DFT (r2SCAN) predicts that Pb3O4 (trilead tetraoxide) [Pbam, No. 55] (+4.5% uniaxial strain along [010]) has an εs of 24.9. As measured, unstrained Pb3O4 (P42/mbc) has a static permittivity of 17.8 (at 400 MHz). AM05 predicts that K2NiF4-type Ca2SiO4 [I4/mmm] has an εs of 16.3. DFT (PBEsol) predicts that Li2LaGaO4 [I-42m, No. 121] has an εs of 15.1. DFT (PBEsol) predicts that CuScCl4 [I-4, No. 82] (remark: doubtful: it relaxed to a cell whose proportions differ from the given one's by over 8%) has an εs of 5.4. DFT (PBEsol) gives Na2ThP2 [P-3m1, No. 164] (+4.5% uniaxial strain along [0001]) an εs of 22.3. DFT (r2SCAN) gives Na2YBiTe3Se [Pm, No. 6] (-2% biaxial strain in the (010) plane) an εs of 21.7. DFT (PBEsol) predicts that LiSnGaF6 [P312, No. 149] has an εs of 17.4. DFT (r2SCAN) predicts that SrAg2S2 [P-3m1, No. 164] (remark: doubtful) has an εs of 14.0. DFT (r2SCAN) predicts that CdSiP2 [I-42d] (+3.6% uniaxial strain along [110], other dimensions held) has an εs of 12.7. DFT (PBEsol) predicts that Rb2K2Na4Se3S [I4mm] has an εs of 9.7. DFT (PBEsol) predicts that orthorhombic zinc silicon nitride has an εs of 9.8. DFT (PBEsol) gives YTl2BiSeS3 [Pm, No. 6] (remark: doubtful) an εs of 43.3.